Crystal  Symmetry  Method  Result
C₄H₄N₈  No. 14  DD-r2SCANH  excess of the least direct gap over the band gap by DD-r2SCANH 0.00 eV
HfWN₂  No. 62  r2SCAN  shear modulus 175 GPa; Young's modulus 443 GPa
L12 ZrRh3  Pm-3m  r2SCAN  net moment 0.0 μB per atom
Na₅Ca₂Al(PO₄)₄  No. 9  HSE06  computed band gap 6.6 eV